Calculations on Co solute at the (10-11)[1-210] symmetrical tilt grain boundary in hcp Ru (one impurity atom per 0.66 nm²) with RPBE (remark: only its sign in r2SCAN was checked against measurements) yield a Rice-Wang change in the work of separation per solute atom (negative if embrittling) (solute at its most stable site on either fracture surface) of 0.04 eV.
With DFT-PBEsol, we obtain for W at the Σ5 (210)[001] symmetric tilt grain boundary in fcc Cu (one solute atom per 0.86 nm²) (remark: only its sign in r2SCAN was checked against measurements) a Rice-Wang change in the work of separation per solute atom (negative if embrittling) (solute at its most stable site on either fracture surface) of -0.10 eV.
With DFT-PBEsol, we obtain for S segregated at the Σ5 (210)[001] symmetric tilt grain boundary in bcc Mo (one impurity atom per 0.89 nm²) (remark: only its sign in r2SCAN was checked against measurements) a Rice-Wang change in the work of separation per solute atom (negative if embrittling) (solute left where the cleavage finds it) of -1.52 eV.